1. Sc₆RhAs₂ (P31m): MS-PBEl density of electronic states g(E) within roughly 0.4 eV on either side of the Fermi level 1.088 states/eV per atom